DFT results

crystal; case; functional; remark; nickel 2p3/2 core-electron binding energy shift (ΔCEBE) from the same level in the substrate [eV]
bare NiSi(010), in the setting Pnma, whose b is the shortest axis; "surface Ni atom (bonded to 4 Si, and to I of the adsorbate; 0.1 Å above the adsorbate-free surface's top heavy atom) beside reacted SiH2I2 (split into SiH2 (on Ni and Si), I (on Ni) and I (on Si)), coverage 0.89 per nm²"; PBEsol ΔSCF on r2SCAN+rVV10 geometries; "its lab check passed, but had no case like this; the thin slab distorts; the surface is metastable, as it has a lower form; other products may be lower"; -0.80